FeCo (#187), (11-20)-oriented surface, slab thickness = 8.7 Å by PBEsol (remark: doubtful) -> spin polarization near the Fermi level -72.70 %
Heusler-type Mn3Si, (110)-oriented surface, slab thickness = 7.9 Å by PBEsol -> spin polarization near the Fermi level 12.26 %
Al, (311) film, about 11 Å thick, with Ti for the outermost Al by PBE -> spin polarization near the Fermi level 31.32 %, largest atomic spin magnetic moment 0.600 μB
ZrFe2PbO6 (#146), neutral iron vacancy (VFe) (site 2 of 2), supercell size: 30 atoms by PBE (remark: not the ground state) -> spin polarization near the Fermi level -43.40 %, total magnetic moment per cell 19.99 μB, largest atomic spin magnetic moment 3.560 μB
EuZn2PAs (P3m1), (11-20) surface, 6.1 Å film by PBEsol -> spin polarization near the Fermi level 96.87 %, largest atomic spin magnetic moment 6.631 μB
CeTe3 (#63) by PBE+D3(BJ) -> spin polarization near the Fermi level 82.11 %, largest atomic spin magnetic moment 0.629 μB
L21 GaMnCo2, (110)-oriented surface, slab thickness = 8.1 Å by PBE (remark: doubtful) -> spin polarization near the Fermi level -2.17 %
VO (#139), iron dopant on a vanadium site (Fe_{V}), on 1 of 16 sublattice sites by PBE -> spin polarization near the Fermi level -21.65 %, largest atomic spin magnetic moment 3.129 μB
VHf3Se8, arsenic dopant on a selenium site (As_{Se}) (next to 3 Hf) in a sheet, 12.5% As-doped by PBEsol -> spin polarization near the Fermi level 37.11 %
MnCrTl2Cl6 (#123) by PBE (remark: doubtful) -> spin polarization near the Fermi level 61.89 %
CoCuAl2 (P4/mmm), neutral Al-on-Cu antisite, 32-atom cell by LDA (remark: doubtful: the run may have ended in a false, metastable or unconverged electronic or spin state) -> spin polarization near the Fermi level -0.71 %, total magnetic moment per cell 0.511 μB, largest atomic spin magnetic moment 0.074 μB
Al2AgCo (#123), (110)-oriented surface, slab thickness = 6.1 Å by PBEsol (remark: doubtful) -> spin polarization near the Fermi level -20.63 %
NiMnP (#189) by PBEsol (remark: doubtful: the average over energy may be far from the value at the Fermi level itself, and can even change the other way) -> spin polarization near the Fermi level -47.38 %
Cu2MgO3 (#59), (010)-oriented surface, slab thickness = 14.3 Å by PBE (remark: doubtful) -> spin polarization near the Fermi level -9.99 %
RuMn2Ge (#216) by PBEsol (remark: doubtful: the average over energy may be far from the value at the Fermi level itself, and can even change the other way) -> spin polarization near the Fermi level 75.07 %
FeNi3, (111) thin film, approximately 8 Å thick, with Co on the outermost Ni sites by revPBE (remark: doubtful) -> spin polarization near the Fermi level -74.62 %
Fe, (001) thin film, approximately 8 Å thick, with Co on the outermost Fe sites by LDA -> spin polarization near the Fermi level -41.38 %, largest atomic spin magnetic moment 2.248 μB
MnAs (#62), (001)-oriented surface, slab thickness = 11.9 Å by PBEsol -> spin polarization near the Fermi level -29.48 %, largest atomic spin magnetic moment 2.682 μB
NiAs-type CrSb, (10-10)-oriented surface, slab thickness = 3.5 Å by r2SCAN (remark: doubtful: a reported test of magnetic order or of stability may not show what is said of it) -> spin polarization near the Fermi level -10.09 %
MnMgGe (#129), (001)-oriented surface, slab thickness = 6.4 Å by PBEsol (remark: doubtful) -> spin polarization near the Fermi level -39.74 %
CoIr (#194), (10-10)-oriented surface, slab thickness = 4.6 Å by PBE (remark: not the ground state) -> spin polarization near the Fermi level -23.25 %, largest atomic spin magnetic moment 1.806 μB
OsMnTi2 (#225) by RPBE (remark: doubtful) -> spin polarization near the Fermi level -49.54 %, largest atomic spin magnetic moment 0.974 μB
ordered Hf0.5Ti0.5C (#123), manganese dopant on a titanium site (MnTi), 25% Mn-doped by TPSS -> spin polarization near the Fermi level -4.84 %, total magnetic moment per cell 2.628 μB, largest atomic spin magnetic moment 2.446 μB
CoFeVGe (#216) by WC (remark: doubtful: the average over energy may be far from the value at the Fermi level itself, and can even change the other way) -> spin polarization near the Fermi level 55.94 %
L10 NiFe (P4/mmm), (110) surface, 3.5 Å film by PBEsol (remark: doubtful) -> spin polarization near the Fermi level -56.80 %
Cu, (111) film, about 10 Å thick, with Ni for the outermost Cu by LDA (remark: doubtful) -> spin polarization near the Fermi level -38.85 %, largest atomic spin magnetic moment 0.235 μB
hcp Ru (P63/mmc), Co substituting for Ru, 2.78% Co by PBE -> spin polarization near the Fermi level -0.40 %
full-Heusler AlFeCo2, neutral cobalt-on-aluminum antisite defect (CoAl), supercell size: 32 atoms by PBEsol (remark: doubtful: the average over energy may be far from the value at the Fermi level itself, and can even change the other way) -> spin polarization near the Fermi level -22.86 %
DyMn2Si2 (I4/mmm), (100) surface, 3.9 Å film by PBEsol -> spin polarization near the Fermi level -64.88 %, largest atomic spin magnetic moment 4.640 μB
VSe2, isolated sheet by PBEsol (remark: doubtful: the average over energy may be far from the value at the Fermi level itself, and can even change the other way) -> spin polarization near the Fermi level 0.30 %
double perovskite Ba2MnMoO6 (Fm-3m), Rb substituting for Ba, 12.5% Rb by r2SCAN (remark: doubtful: the average over energy may be far from the value at the Fermi level itself, and can even change the other way) -> spin polarization near the Fermi level 94.95 %
ZnMn (#221), (110)-oriented surface, slab thickness = 8.3 Å by PBEsol (remark: doubtful) -> spin polarization near the Fermi level -60.12 %